Computed values

InGa3TeSeS2 in Cm
functional: r²SCAN+D3(BJ)
hole mass (harmonic mean over directions): 0.341 m_e
highest zone-centre vibration of the computed cell: 333.9 cm⁻¹
energy of mixing from Ga4TeSeS2 and In4TeSeS2 in the Cm structure: 21.43 meV/atom